DFT results

formula & system & functional & remark & result \\
\hline
Si4O5N2/Si(001) interface & Si dangling bond (backed by three Si, a centre of the Pb family) near the interface, 0.9 Å into the Si from interface 1, total charge 0, reaction: Si-H + H′2 → Si-H′ + HH′ & r2SCAN meta-GGA & one path at one site in one model; the same calculation in HSE06 missed its lab check & energy of the initial state relative to the neutral passivated site alone and H2 in the gas 0.49 eV; energy of the transition state relative to the neutral passivated site alone and H2 in the gas 2.54 eV; energy of the final state relative to the neutral passivated site alone and H2 in the gas 0.60 eV \\
Ni-substituted Al(111) (one host atom replaced in the top layer) & - & r²SCAN+rVV10 on rescaled rev-vdW-DF2 geometries & the same calculation in rev-vdW-DF2 missed its lab check on pure metals & substitution energy (Ni taken from ferromagnetic solid Ni, Al returned to solid Al) -0.53 eV; segregation energy (from the like site 4.7 Å deep, negative if this site is favored) 0.16 eV \\
gas-phase ligand exchange Ni(CH2CHCH2)Cp + AlI3 → NiCpI + Al(CH2CHCH2)I2 & - & PBE0-D3(BJ)//ωB97X-D3(BJ) & not checked against measurements; spin-contaminated & transition-state enthalpy at 298 K (relative to the separated reactants, singlet path, step 1 of 2) -35.4 kJ/mol \\
reaction NiCp2* + H* → Ni(Cp)* + CpH* on Ni/Si-terminated NiSi(111) & - & r²SCAN+rVV10//rev-vdW-DF2 & the same calculation in rev-vdW-DF2 missed its lab check; the surface itself rearranges; the saddle is only one stage's, and another may be higher; DFT didn't follow the whole path & activation barrier from the separately adsorbed reactants 1.75 eV \\